First-principles data

Within GGA-PBEsol, the (112̄0) surface plane of InAu₄Sc₂Mg [R3̄m, No. 166] (4.7 Å slab) is found to have a work function φ of 4.2 eV.